A neutral interstitial hydrogen atom (H_{i}) in ordered Sn0.5Ge0.5O (P4/nmm) (32-atom cell, from the pure elements) was studied in optB88-vdW (remark: doubtful: it includes the strain energy of another functional's geometry), where its formation energy E_f equals 1.32 eV. Neutral antisite mercury on the sulfur sublattice (Hg_{S}) (site 1 of 4) in HgZn5S4Se2 (P1) (24-atom cell, from the pure elements) was studied in DFT-LDA (remark: doubtful: it includes the strain energy of another functional's geometry), where its formation energy E_f equals 4.00 eV. Neutral antisite carbon on the germanium sublattice (C_{Ge}) (site 5 of 6) in Sn2Si5CGe6 (P1) (28-atom cell, from the pure elements) was studied in r2SCAN+rVV10 (remark: doubtful: it includes the strain energy of another functional's geometry), where its formation energy E_f equals 2.00 eV. Within r2SCAN meta-GGA, a neutral chromium-site vacancy (V_{Cr}) in chromium dinitride (CrN2) (P-6m2) (36-atom cell, N-rich) (remark: doubtful) is found to have a formation energy E_f of 5.38 eV. Within r2SCAN meta-GGA, neutral antisite palladium on the selenium sublattice (Pd_{Se}) in PdBiSe (P2_13) (24-atom cell, from the pure elements) is found to have a formation energy E_f of 1.40 eV. A neutral O interstitial in HfZrAu2 (P4mm) (32-atom cell, from the pure elements) was studied in TM (remark: doubtful: it includes the strain energy of another functional's geometry), where its formation energy E_f equals -5.01 eV. A neutral carbon-site vacancy (v_{C}) (next to 2 Ti, 3 V and 1 Zr) in ZrTi2V3C6 (P-1) (24-atom cell, from the pure elements) was studied in PET-OMat-S (machine-learned potential), where its formation energy E_f equals 0.13 eV. Within r2SCAN+SOC, neutral antisite gold on the lanthanum sublattice (Au_{La}) (14-fold site) in La5Pd2Au (I4/mcm) (32-atom cell, from the pure elements) (remark: doubtful: it includes the strain energy of another functional's geometry) is found to have a formation energy E_f of -1.03 eV.